Calculated properties

HSE06 ΔSCF on r2SCAN+rVV10 geometries gives a C atom (bonded to 3 H and C; one of 6 alike) of intact adsorbed SiH2(NHtBu)2 on pristine monoclinic ZrO$_2$(-111) (at a coverage of 0.75/nm²) (remark: not checked against measurements) a core-level C 1s binding-energy shift (relative to C bonded to 3 H and C in gaseous SiH2(NHtBu)2) of -0.32 eV.
RPBE ΔSCF on r2SCAN+rVV10 geometries predicts that a C atom (bonded to H and 2 C, and to Cu of the surface; one of 3 alike) of intact adsorbed (1,3-cyclohexadiene)(methylcyclopentadienyl)iridium on adsorbate-free Cu(111) (at a coverage of 0.67/nm²) (remark: not checked against measurements; partly dissociated, with a bond stretched by over 18%) has a core-level C 1s binding-energy shift (relative to C bonded to H, 2 C and Ir in gaseous Ir(MeCp)(chd), a mean over 3 such atoms, after adding the adsorbate-free surface's work function) of -1.45 eV.
r2SCAN ΔSCF on r2SCAN+rVV10 geometries predicts that a C atom (bonded to 3 H and Al, and to W of the surface) of intact adsorbed AlMe2Cl on adsorbate-free W(110) (at a coverage of 0.88/nm²) (remark: not checked against measurements; at best metastable, as a reacted form is lower) has a core-level C 1s binding-energy shift (relative to C bonded to 3 H and Al in gaseous AlMe2Cl, after adding the adsorbate-free surface's work function) of -1.67 eV, an initial-state part of the C 1s shift (relative to C bonded to 3 H and Al in gaseous AlMe2Cl, after adding the adsorbate-free surface's work function) of 1.30 eV and a final-state (screening) part of the C 1s shift (relative to C bonded to 3 H and Al in gaseous AlMe2Cl, after adding the adsorbate-free surface's work function) of -2.97 eV.
r2SCAN ΔSCF on r2SCAN+rVV10 geometries predicts that a C atom (in C6H14O2Ti; bonded to 3 H and C; 3.6 Å above the adsorbate-free surface's top heavy atom; one of 2 alike) of the adsorbed product of the step O-H* + O-Ti(OiPr)3* → (O)2Ti(OiPr)2* + iPrOH (earlier: Ti(OiPr)4 binds at O-H and loses OiPr as iPrOH) on surface-hydroxylated m-HfO$_2$(-111) (2.3 OH_t and 2.3 OH_br per nm²) (at a coverage of 0.76/nm²) (remark: not checked against measurements; the product may have lower forms) has a core-level C 1s binding-energy shift (relative to C bonded to 3 H and C in gaseous Ti(OiPr)4) of -0.15 eV, an initial-state part of the C 1s shift (relative to C bonded to 3 H and C in gaseous Ti(OiPr)4) of 0.54 eV and a final-state (screening) part of the C 1s shift (relative to C bonded to 3 H and C in gaseous Ti(OiPr)4) of -0.69 eV.
PBEsol ΔSCF on r2SCAN+rVV10 geometries predicts that a C atom (bonded to 2 H and C, and to 3 Mo of the surface; one of 2 alike) of intact adsorbed (2,4-dimethylpentadienyl)(ethylcyclopentadienyl)ruthenium on bare Mo(110) (coverage 0.89 per nm²) (remark: not checked against measurements; partly dissociated, with a bond stretched by over 18%) has a core-level C 1s binding-energy shift (relative to C bonded to 2 H, C and Ru in gaseous Ru(EtCp)(dmpd), after adding the adsorbate-free surface's work function) of 0.04 eV.
r2SCAN ΔSCF on r2SCAN+rVV10 geometries predicts that a C atom (in C9H24NO3Si, which has no bond to the surface; bonded to 2 H, O and C; 3.9 Å above the adsorbate-free surface's top heavy atom) of reacted (3-aminopropyl)triethoxysilane (turned into C9H24NO3Si (with H from the slab, with no bond to the surface)) on (0001) surface of ruthenium with every fcc hollow occupied by one hydrogen atom (at a coverage of 0.63/nm²) (remark: not checked against measurements; other products may be lower; the hole is probably overscreened in this small cell) has a core-level C 1s binding-energy shift (relative to C bonded to 2 H, O and C in gaseous APTES, after adding the adsorbate-free surface's work function) of -0.17 eV.
HSE06 ΔSCF predicts that a C atom (bonded to 1 C at 1.67 Å and 3 Si at 1.93 to 1.94 Å; bonded to the added C; 5.1 Å into the 4H-SiC from the interface) at C on Si's site (charge 0; 3.7 Å into the 4H-SiC from the interface) in a stack of nitrided SiO$_2$ on the (11-20) face of 4H-SiC (remark: atoms' shifts narrowly missed their lab check; one small model of the interface) has a core-level C 1s binding-energy shift (relative to the same atom without the defect) of 0.67 eV.
PBEsol ΔSCF on r2SCAN+rVV10 geometries gives a C atom (in C10H10O3Sc; bonded to H, O and 2 C; one of 2 alike) of the adsorbed product of the step O-Sc(C5H5)2* + O3 → O-Sc(C5H5)(C5H5O3)* (earlier: ScCp3 binds at O-H and loses Cp as CpH) on α-cristobalite SiO2(101) with 4.9 single silanols per nm² (coverage 0.61 per nm²) (remark: not checked against measurements; the product may have lower forms) a core-level C 1s binding-energy shift (relative to C bonded to H, 2 C and Sc in gaseous ScCp3) of 1.96 eV.
RPBE ΔSCF on r2SCAN+rVV10 geometries gives a C atom (bonded to 3 H and C; one of 3 alike) of intact adsorbed SiH3(NiPr2) on bare C54-TiSi2(001) (coverage 0.64 per nm²) (remark: not checked against measurements; the thin slab distorts; the surface is metastable, as it has a lower form; a bond of the surface opens; the hole is probably overscreened in this small cell; a charge-transfer final state, so the main line may lie higher) a core-level C 1s binding-energy shift (relative to C bonded to 3 H and C in gaseous SiH3(NiPr2), after adding the adsorbate-free surface's work function) of -1.52 eV.
r2SCAN ΔSCF on r2SCAN+rVV10 geometries gives a C atom (bonded to 2 H, N and C; one of 6 alike) of intact adsorbed Ta(NtBu)(NEt2)3 on amorphous Al$_2$O$_3$ with 7.2 OH groups/nm² (at a coverage of 0.45/nm²) (remark: not checked against measurements; one small patch, and a learned potential made the glass; the surface is metastable, as it has a lower form; at best metastable, as a reacted form is lower) a core-level C 1s binding-energy shift (relative to C bonded to 2 H, N and C in gaseous Ta(NtBu)(NEt2)3, a mean over 6 such atoms) of -0.83 eV, an initial-state part of the C 1s shift (relative to C bonded to 2 H, N and C in gaseous Ta(NtBu)(NEt2)3, a mean over 6 such atoms) of -0.16 eV and a final-state (screening) part of the C 1s shift (relative to C bonded to 2 H, N and C in gaseous Ta(NtBu)(NEt2)3, a mean over 6 such atoms) of -0.67 eV.
r2SCAN ΔSCF on r2SCAN+rVV10 geometries predicts that a C atom (in C2H6Al; bonded to 3 H and Al) of reacted AlMe2Cl (split into C2H6Al (on F, O and Zn) and Cl (on Zn)) on ZnO(10-10) (wurtzite), fluorinated, 11.9 F per square nanometre (at a coverage of 0.75/nm²) (remark: not checked against measurements; the surface is metastable, as it has a lower form; other products may be lower) has a core-level C 1s binding-energy shift (relative to C bonded to 3 H and Al in gaseous AlMe2Cl) of -0.96 eV, an initial-state part of the C 1s shift (relative to C bonded to 3 H and Al in gaseous AlMe2Cl) of 0.01 eV and a final-state (screening) part of the C 1s shift (relative to C bonded to 3 H and Al in gaseous AlMe2Cl) of -0.97 eV.
PBEsol ΔSCF on r2SCAN+rVV10 geometries predicts that a C atom (in C3H9Si; bonded to 3 H and Si; one of 3 alike) of reacted SiMe3Cl (split into C3H9FSi (with F from the slab, with no bond to the surface) and Cl (on Ga)) on GaN(10-10), with one F on each top Ga and one H on each top N (at a coverage of 1.01/nm²) (remark: not checked against measurements; other products may be lower) has a core-level C 1s binding-energy shift (relative to C bonded to 3 H and Si in gaseous SiMe3Cl) of -0.30 eV.
HSE06 ΔSCF on r2SCAN+rVV10 geometries gives a C atom (in a molecule with no bond to the surface; bonded to 3 C and Ru; one of 2 alike) of intact adsorbed Ru(EtCp)2 on non-crystalline Si$_3$N$_4$ functionalized with NH$_2$ at 4.3 groups/nm² and NH at 4.3 groups/nm² (at a coverage of 0.86/nm²) (remark: not checked against measurements; one small patch, and a learned potential made the glass; the surface is metastable, as it has a lower form) a core-level C 1s binding-energy shift (relative to C bonded to 3 C and Ru in gaseous Ru(EtCp)2) of -0.97 eV.
r2SCAN ΔSCF on r2SCAN+rVV10 geometries predicts that a C atom (in C11H10Co2O5; bonded to O and Co; C-O 1.14 Å, C-Co 1.72 Å) of the adsorbed product of the step CCTBA → CO* + C11H10Co2O5* (CCTBA dissociates at its Co-C bond) on adsorbate-free Pt(111) (at a coverage of 0.94/nm²) (remark: not checked against measurements; the program warned about the relaxation's electronic state; the product may have lower forms) has a core-level C 1s binding-energy shift (relative to C bonded to O and Co in gaseous CCTBA, a mean over 6 such atoms, after adding the adsorbate-free surface's work function) of -1.26 eV, an initial-state part of the C 1s shift (relative to C bonded to O and Co in gaseous CCTBA, a mean over 6 such atoms, after adding the adsorbate-free surface's work function) of 1.00 eV and a final-state (screening) part of the C 1s shift (relative to C bonded to O and Co in gaseous CCTBA, a mean over 6 such atoms, after adding the adsorbate-free surface's work function) of -2.26 eV.
PBEsol ΔSCF on r2SCAN+rVV10 geometries gives a C atom (in C6H16N2Zr; bonded to 3 H and N; one of 2 alike) of the adsorbed product of the step O-H* + O-Zr(NEtMe)3* → (O)2Zr(NEtMe)2* + HNEtMe (earlier: Zr(NEtMe)4 binds at O-H and loses NEtMe as HNEtMe) on amorphous InGaZnO$_4$ with 6.9 OH groups/nm² (at a coverage of 0.86/nm²) (remark: not checked against measurements; one small patch, and a learned potential made the glass; the surface is metastable, as it has a lower form; the product may have lower forms) a core-level C 1s binding-energy shift (relative to C bonded to 3 H and N in gaseous Zr(NEtMe)4, a mean over 4 such atoms) of -0.67 eV.
PBEsol ΔSCF on r2SCAN+rVV10 geometries gives a C atom (in C9H17N2Zr; bonded to 3 H and N; one of 4 alike) of the adsorbed product of the step Si-H* + ZrCp(NMe2)3 → Si-Zr(C5H5)(NMe2)2* + HNMe2 on Si(100)-(2×1):H with H–Si–Si–H dimers (at a coverage of 0.85/nm²) (remark: not checked against measurements; the product may have lower forms) a core-level C 1s binding-energy shift (relative to C bonded to 3 H and N in gaseous ZrCp(NMe2)3) of -0.28 eV.
r2SCAN ΔSCF on r2SCAN+rVV10 geometries gives a C atom (bonded to H and 2 C; one of 3 alike) of intact adsorbed pyridine on hydroxylated anatase TiO2(001), with 4.7 terminal OH per nm² (coverage 0.78 per nm²) (remark: not checked against measurements; the real surface's full reconstruction is left out) a core-level C 1s binding-energy shift (relative to C bonded to H and 2 C in gaseous pyridine, a mean over 3 such atoms) of -0.16 eV, an initial-state part of the C 1s shift (relative to C bonded to H and 2 C in gaseous pyridine, a mean over 3 such atoms) of 1.01 eV and a final-state (screening) part of the C 1s shift (relative to C bonded to H and 2 C in gaseous pyridine, a mean over 3 such atoms) of -1.17 eV.
PBEsol ΔSCF on r2SCAN+rVV10 geometries predicts that a C atom (bonded to 3 H and N; one of 6 alike) of intact adsorbed SiH(NMe2)3 on bare GaAs(110) (coverage 0.74 per nm²) (remark: not checked against measurements) has a core-level C 1s binding-energy shift (relative to C bonded to 3 H and N in gaseous SiH(NMe2)3) of 0.00 eV.
RPBE ΔSCF on r2SCAN+rVV10 geometries predicts that a C atom (bonded to H and 2 C; one of 5 alike) of intact adsorbed benzaldehyde on TiN(111) with a complete O monolayer at the would-be N positions and 1/3 ML of H bound to O (at a coverage of 1.08/nm²) (remark: not checked against measurements; an idealized termination; a bond of the surface opens) has a core-level C 1s binding-energy shift (relative to C bonded to H and 2 C in gaseous benzaldehyde, a mean over 5 such atoms, after adding the adsorbate-free surface's work function) of -2.93 eV.
r2SCAN ΔSCF on r2SCAN+rVV10 geometries gives a C atom (bonded to 3 H and C; one of 3 alike) of intact adsorbed GaEt3 on adsorbate-free Co(0001) (at a coverage of 1.19/nm²) (remark: not checked against measurements; at best metastable, as a reacted form is lower) a core-level C 1s binding-energy shift (relative to C bonded to 3 H and C in gaseous GaEt3, after adding the adsorbate-free surface's work function) of -1.12 eV, an initial-state part of the C 1s shift (relative to C bonded to 3 H and C in gaseous GaEt3, after adding the adsorbate-free surface's work function) of 1.00 eV and a final-state (screening) part of the C 1s shift (relative to C bonded to 3 H and C in gaseous GaEt3, after adding the adsorbate-free surface's work function) of -2.12 eV.
r2SCAN ΔSCF on r2SCAN+rVV10 geometries predicts that a C atom (bonded to N and 3 C) of intact adsorbed tBuNH2 on clean NiSi(010) surface (indexed in Pnma with b as the shortest axis) (at a coverage of 0.89/nm²) (remark: not checked against measurements; the thin slab distorts; the surface is metastable, as it has a lower form; the hole is probably overscreened in this small cell) has a core-level C 1s binding-energy shift (relative to C bonded to N and 3 C in gaseous tBuNH2, after adding the adsorbate-free surface's work function) of 0.27 eV and a final-state (screening) part of the C 1s shift (relative to C bonded to N and 3 C in gaseous tBuNH2, after adding the adsorbate-free surface's work function) of -1.95 eV.
PBEsol ΔSCF on r2SCAN+rVV10 geometries gives a C atom (in C8H24N4Ta; bonded to 3 H and N; one of 8 alike) of the adsorbed product of the step Ge-H* + Ta(NMe2)5 → Ge-Ta(NMe2)4* + HNMe2 on Ge(100)-(2×1), with one H on each dimer atom (coverage 0.78 per nm²) (remark: not checked against measurements; the product may have lower forms) a core-level C 1s binding-energy shift (relative to C bonded to 3 H and N in gaseous Ta(NMe2)5) of 0.19 eV.
HSE06 ΔSCF on r2SCAN+rVV10 geometries predicts that a C atom (in C6H16NSi; bonded to 3 H and C; C-C 1.53 Å) of reacted SiH3(NiPr2) (split into C6H16NSi (on Al and N) and H (on Al)) on bare AlN(10-10) (coverage 1.08 per nm²) (remark: not checked against measurements; other products may be lower) has a core-level C 1s binding-energy shift (relative to C bonded to 3 H and C in gaseous SiH3(NiPr2)) of -0.32 eV.